Ge₂₉Ga₆Te₆₅ glass | hybrid DFT (HSE06) (remark: a learned potential made the glass) | calculated band gap (tail states excluded) 1.218 eV
Sb₅S₇₃Te₂₂ glass | r2SCAN+rVV10 (remark: a learned potential made the glass; its conductivities tend to be high) | 300 K min. thermal conductivity (Cahill-Pohl) 0.29 W/m-K | κ_min (Cahill-Pohl, high-T limit) 0.29 W/m-K | longitudinal acoustic (LA) sound velocity v_LA 2.41 km/s | transverse sound velocity v_t 1.27 km/s
amorphous Ta35La34Hf31 oxide | r2SCAN+rVV10 (remark: a learned potential made the glass) | density d 7.73 g/cc
amorphous Ge37Se49Te14 | r2SCAN+rVV10 (remark: a learned potential made the glass) | ⟨Z*⟩ of Ge 2.23 e | ⟨Z*⟩ of Se -1.47 e | ⟨Z*⟩ of Te -0.65 e
Si₄₂.₈₆N₅₇.₁₄ glass, P_N | hybrid DFT (HSE06) (remark: this method missed its lab check in oxides; a learned potential made the glass) | standard deviation over sites of the vertical charge transition level above the VBM, charge +1 to 0 0.57 eV
Ge₁₅P₁₂Se₇₃ glass | r2SCAN+rVV10 (remark: a learned potential made the glass) | ⟨Z*⟩ of Ge 2.35 e | ⟨Z*⟩ of P 1.39 e | ⟨Z*⟩ of Se -0.72 e
55Al₂O₃-24.8SiO₂-12.4BaO-7.8SrO glass (mol%) | r2SCAN+rVV10 (remark: a learned potential made the glass) | ⟨Z*⟩ of Al 2.66 e | ⟨Z*⟩ of Ba 2.64 e | ⟨Z*⟩ of O -1.80 e | ⟨Z*⟩ of Si 3.08 e | ⟨Z*⟩ of Sr 2.47 e
amorphous Y44Si34Al22 oxide | a learned potential | volumetric mass density 3.819 g/cc | number of atoms per unit volume 75.505 atoms/nm³ | cation coordination number (average) 5.229